DFT results

Task: estimate the SevenNet-l3i5 (machine-learned potential) result for CoCu (Cm).
Answer: bulk modulus 204 GPa

Q: What does vdW-DF-C09 give for AlIn2ScO6 (R3)?
A: The bulk modulus is 177 GPa.

Task: estimate the DFT (PBE) result for Mg3HgS3Se (P3m1).
Answer: bulk modulus 51 GPa

Task: estimate the r2SCAN meta-GGA result for SnSi4C5 (I-4m2).
Answer: bulk modulus 206 GPa

Q: What does TPSS give for LiNaCl2 (P4/mmm)?
A: The bulk modulus is 27 GPa.

Task: estimate the DFT (PBEsol) result for GaSb.
Answer: bulk modulus 51 GPa
In the lab, GaSb (F-43m) shows a bulk modulus of 57 GPa (zincblende).

Task: estimate the PET-OMat-S (machine-learned potential) result for Al5Nb3 (Pmmm).
Answer: bulk modulus 132 GPa

Task: estimate the PET-OMat-S (machine-learned potential) result for AlGaInP3 (P3m1).
Answer: bulk modulus 71 GPa

Q: What does EAM (force field) give for Pt2CoFe (Fm-3m) (remark: not the ground state)?
A: The bulk modulus is 240 GPa.

Q: What does SevenNet-0 (machine-learned potential) give for Cd2Mg6CN (P4/mmm)?
A: The bulk modulus is 67 GPa.

Q: What does DFT (PBE) give for YP (F-43m)?
A: The bulk modulus is 56 GPa.

Task: estimate the DFT (PBEsol) result for LiAsO3 (R-3c).
Answer: bulk modulus 46 GPa

Q: What does MACE-MPA-0 (machine-learned potential) give for Ni7PdSi8 (Cm)?
A: The bulk modulus is 161 GPa.

Task: estimate the PET-OMat-S (machine-learned potential) result for CdAuSi8 (Cmmm) (remark: doubtful: it relaxed to a cell whose proportions differ from the given one's by over 8%).
Answer: bulk modulus 83 GPa

Task: estimate the DFT (PBE) result for Sn2TeS (P4/mmm).
Answer: bulk modulus 45 GPa

Task: estimate the DFT (PBE) result for Ru (Fm-3m).
Answer: bulk modulus 311 GPa
Experimentally, Ru (hcp, P63/mmc) has a bulk modulus of 320.8 GPa.

Q: What does MACE-MPA-0 (machine-learned potential) give for Au2PbO4 (I41/a)?
A: The bulk modulus is 66 GPa.

Q: What does SevenNet-l3i5 (machine-learned potential) give for MoWTa2P4 (P3m1)?
A: The bulk modulus is 222 GPa.

Task: estimate the PET-OMat-S (machine-learned potential) result for VTa3Se16I2 (F222).
Answer: bulk modulus 16 GPa

Q: What does PBE+D3(BJ) give for PtSnS2Se2 (Pm)?
A: The bulk modulus is 45 GPa.

Q: What does DFT (PBE) give for NbTiSi2 (Cmmm)?
A: The bulk modulus is 146 GPa.

Task: estimate the DFT (PBE) result for Sb (Pm-3m).
Answer: bulk modulus 54 GPa
Measurements on Sb (R-3m) find a bulk modulus of 40.4 GPa (piston-cylinder compression).

Task: estimate the DFT (PBE) result for L12 Zn3Nb (Pm-3m).
Answer: bulk modulus 120 GPa

Q: What does PBE+D4 give for CuSe (F-43m)?
A: The bulk modulus is 78 GPa.